According to DFT-r2SCAN, Li5Sr2Ag5 (Pmmm) has a resistivity times mean free path along worst axis of 21.0 ×10⁻¹⁶ Ω m².

According to r2SCAN+rVV10, BiHfTe (R-3m) has a resistivity times mean free path along worst axis of 79.7 ×10⁻¹⁶ Ω m².

According to DFT-r2SCAN, Ti3TaFe2 (P4/mmm) has a resistivity times mean free path along worst axis of 18.5 ×10⁻¹⁶ Ω m² and a spin polarisation of current of 6 %.

According to DFT-r2SCAN, Pd2Pt3Al3 (Immm) has a resistivity times mean free path along worst axis of 16.8 ×10⁻¹⁶ Ω m².

According to DFT-r2SCAN, HfW2Fe9 (R-3m) has a resistivity times mean free path along worst axis of 20.1 ×10⁻¹⁶ Ω m² and a spin polarisation of current of 17 %.

According to DFT-r2SCAN, Y6Zn5Ga (Cmmm) has a resistivity times mean free path along worst axis of 18.2 ×10⁻¹⁶ Ω m².

At the DFT-r2SCAN level, SrPdGa3 (Cmcm) shows a resistivity times mean free path along worst axis of 26.6 ×10⁻¹⁶ Ω m².

According to DFT-r2SCAN, Ni8RhIr2 (C2/m) has a resistivity times mean free path along worst axis of 10.8 ×10⁻¹⁶ Ω m² and a spin polarisation of current of 13 %.

At the DFT-r2SCAN level, Hf2Ru5B2Sb (P4/mbm) shows a resistivity times mean free path along worst axis of 62.5 ×10⁻¹⁶ Ω m².

According to DFT-r2SCAN, Pt2SnSb3 (Pm) has a resistivity times mean free path along worst axis of 63.7 ×10⁻¹⁶ Ω m².

At the DFT-r2SCAN level, Ca3LaZn4 (P4/mmm) shows a resistivity times mean free path along worst axis of 22.4 ×10⁻¹⁶ Ω m².

According to DFT-r2SCAN, BaNiIn4 (Cmcm) has a resistivity times mean free path along worst axis of 29.2 ×10⁻¹⁶ Ω m².

At the DFT-r2SCAN level, Na2Au3Si2 (C2/m) shows a resistivity times mean free path along worst axis of 45.5 ×10⁻¹⁶ Ω m².

According to DFT-r2SCAN, HfTiCo2Ir2Ga2 (P-4m2) has a resistivity times mean free path along worst axis of 21.6 ×10⁻¹⁶ Ω m².

According to DFT-r2SCAN, Pt6AuSn (P4/mmm) has a resistivity times mean free path along worst axis of 9.33 ×10⁻¹⁶ Ω m².

At the DFT-r2SCAN level, FeRuRh3 (P2_1/m) shows a resistivity times mean free path along worst axis of 17.2 ×10⁻¹⁶ Ω m².

At the DFT-r2SCAN level, Mg5Zn6 (Cmmm) shows a resistivity times mean free path along worst axis of 17.5 ×10⁻¹⁶ Ω m².

At the DFT-r2SCAN level, chromium diboride (P6_3/mmc) shows a resistivity times mean free path along worst axis of 16.1 ×10⁻¹⁶ Ω m².

At the DFT-r2SCAN level, La2Co3CuGe4 (P-4m2) shows a resistivity times mean free path along worst axis of 30.5 ×10⁻¹⁶ Ω m².

According to DFT-r2SCAN, GaAlSn (P21/m) has a resistivity times mean free path along worst axis of 11.1 ×10⁻¹⁶ Ω m².

At the DFT-r2SCAN level, Sc4CoGe8 (Pmm2) shows a resistivity times mean free path along worst axis of 44.7 ×10⁻¹⁶ Ω m².

According to DFT-r2SCAN, Sc5ZrCu4 (P4/mmm) has a resistivity times mean free path along worst axis of 27.8 ×10⁻¹⁶ Ω m².

At the DFT-r2SCAN level, Sc5Ir4Ga (P4/mmm) shows a resistivity times mean free path along worst axis of 25.1 ×10⁻¹⁶ Ω m².

According to DFT-r2SCAN, Fe3Ga2 (R-3m) has a resistivity times mean free path along worst axis of 18.0 ×10⁻¹⁶ Ω m² and a spin polarisation of current of 54 %.

At the DFT-r2SCAN level, ordered In0.5Ga0.5 (Pmmn) shows a resistivity times mean free path along worst axis of 8.71 ×10⁻¹⁶ Ω m².

According to DFT-r2SCAN, ScHfAu6 (C2/m) has a resistivity times mean free path along worst axis of 19.6 ×10⁻¹⁶ Ω m².

At the DFT-r2SCAN level, Ni2Au2In (P4/mbm) shows a resistivity times mean free path along worst axis of 17.3 ×10⁻¹⁶ Ω m².

At the DFT-r2SCAN level, Ag8AuIn2 (C2/m) shows a resistivity times mean free path along worst axis of 12.3 ×10⁻¹⁶ Ω m².

At the DFT-r2SCAN level, W3Cr2 (P4/mmm) shows a resistivity times mean free path along worst axis of 14.1 ×10⁻¹⁶ Ω m² and a spin polarisation of current of -32 %.

At the DFT-r2SCAN level, Mg2Au5Al (Pbam) shows a resistivity times mean free path along worst axis of 13.1 ×10⁻¹⁶ Ω m².

At the r2SCAN+rVV10 level, Y4SbPTe2 (P2/m) shows a resistivity times mean free path along worst axis of 31.6 ×10⁻¹⁶ Ω m².

At the DFT-r2SCAN level, BaPt4In4 (P4_2/nmc) shows a resistivity times mean free path along worst axis of 21.6 ×10⁻¹⁶ Ω m².